Within HSE06 on r2SCAN geometries, an O atom (bonded to 1 In, 1 Ga and 1 Zn; to 2 In, 1 Ga and 1 Zn without the defect; 2.78 Å from the defect) at interstitial H (charge -1; as H on metal; nearest metals Zn at 1.6 Å, Ga at 1.8 Å, Ga at 2.6 Å, Ga at 3.2 Å and In at 3.2 Å) in a-InGaZnO (In:Ga:Zn = 1:2:1) (remark: such values missed their lab check; a learned potential made the glass; usually not the lowest form at this charge; includes a lasting rearrangement of the glass) is found to have an oxygen-17 quadrupolar coupling C_Q of 4.00 MHz. An O atom (of a hydroxyl; neighbours Zn at 2.06 Å (which has 4 O), Zn at 2.14 Å (5 O), Ga at 2.15 Å (5 O); H at 0.970 Å; 0.97 Å from the defect) at interstitial H (charge +1; as a hydroxyl; nearest metals Zn at 2.5 Å, Zn at 2.5 Å, Ga at 2.7 Å, Zn at 2.9 Å and Zn at 3.3 Å) in a-Ga-Zn-O (cation ratio Ga:Zn = 1:5) was studied in HSE06 on r2SCAN geometries (remark: such values missed their lab check; a learned potential made the glass), where its oxygen-17 quadrupolar coupling C_Q equals -6.58 MHz and its quadrupolar asymmetry parameter η_Q equals 0.36. Within HSE06 on r2SCAN geometries, an O atom (bonded to 4 In; 3.31 Å from the defect) at an O vacancy (charge +2; the missing O was bonded to 3 In; nearest metals In at 2.2 Å, In at 2.3 Å, In at 2.5 Å, In at 3.4 Å and In at 3.4 Å) in amorphous In-Ga oxide (In:Ga = 2:1) (remark: such values missed their lab check; a learned potential made the glass; the sign means little, as η is near 1) is found to have an oxygen-17 quadrupolar coupling C_Q of 3.12 MHz. An O atom (bonded to 3 In and 1 Zn at 1.91 to 2.50 Å) in a-InGaZnO (In:Ga:Zn = 10:1:1) (defect-free, quenched sample 7) was studied in r²SCAN (remark: such values missed their lab check; a learned potential made the glass), where its oxygen-17 quadrupolar coupling C_Q equals 2.03 MHz and its quadrupolar asymmetry parameter η_Q equals 0.62.